[r2SCAN] Ga6 Pb5 S15 Zn1 [Ama2]: me*[001] = 0.89 m0, effective mass of electrons along the crystallographic b axis = 2.1 m0, conduction-band effective mass along a = 2.1 m0
[r2SCAN+rVV10] K2 Nd2 Pa1 Se6 [C2/m]: electron mass in a direction 13° away from the perpendicular to the b–c plane = 1.2 m0, effective mass of electrons along the crystallographic b axis = 1.4 m0, effective mass mn* for electrons 13° away from the c axis = 1.6 m0